monoclinic Ba$_2$C$_3$ (space group C2/m)
functional: r2SCAN meta-GGA
G-modulus: 19 GPa
Young's modulus of elasticity: 51 GPa

orthorhombic PdBa$_2$GeSi$_2$ (space group Pmm2)
functional: r2SCAN+rVV10
mass density: 5.45 g/cc
energy above the convex hull of competing phases: 22 meV/atom
cohesive energy (E$_{coh}$): 4.44 eV atom⁻¹
N(E$_F$): 0.41 per eV per atom

cubic V$_3$HfSr$_4$O$_{12}$ (space group Im-3m)
functional: r2SCAN+U
formation energy from the elements: -3.12 eV atom⁻¹

beta-lithium metatitanate
functional: r2SCAN meta-GGA
mass density: 3.46 g/cc
energy above the convex hull of competing phases: -56 meV/atom
cohesive energy (E$_{coh}$): 5.60 eV atom⁻¹
experiment: density = 3.413 g/cm³ (β, ceramic, biphasic sample, nominal 20 mol% Li2TiO3 in Li4SiO4, XRD Rietveld refinement)

type-I clathrate Ag$_3$Ba$_4$Si$_{20}$
functional: r2SCAN meta-GGA
bulk modulus K: 76 GPa

orthorhombic gallium(III) sulfide (Ga$_2$S$_3$) (space group C222$_1$), (010) slab
functional: r2SCAN meta-GGA
surface energy: 0.46 J/m^2

BaSrCeO4 (space group Pnma)
functional: HSE06 hybrid DFT
calculated E$_{gap}$: 3.47 eV

Rb2NaYH6 (space group Fm-3m)
functional: r2SCAN meta-GGA
bulk modulus K: 20 GPa